{"formula": "SnMg2GeO6", "sg": "No. 146", "xc": "MACE-MPA-0 (machine-learned potential)", "elastic constant C44 [GPa]": 97.09, "Poisson's ratio (Hill average)": 0.265, "longitudinal speed of sound in a polycrystal [km/s]": 7.615, "transverse speed of sound in a polycrystal [km/s]": 4.305, "elastic Debye temperature [K]": 647.1}
{"formula": "CuO", "sg": "No. 131", "xc": "MACE-MPA-0 (machine-learned potential)", "elastic constant C44 [GPa]": 15.38}
{"formula": "MoTiN2", "sg": "No. 187", "xc": "PET-OMAD-S (machine-learned potential)", "elastic constant C44 [GPa]": 179.4, "Poisson's ratio (Hill average)": 0.232, "longitudinal speed of sound in a polycrystal [km/s]": 8.651, "transverse speed of sound in a polycrystal [km/s]": 5.110, "elastic Debye temperature [K]": 793.1}
{"formula": "TeMoO6", "sg": "No. 99", "xc": "DFT-PBE", "elastic constant C44 [GPa]": 61.13, "Poisson's ratio (Hill average)": 0.237, "longitudinal speed of sound in a polycrystal [km/s]": 7.966, "transverse speed of sound in a polycrystal [km/s]": 4.677, "elastic Debye temperature [K]": 640.2}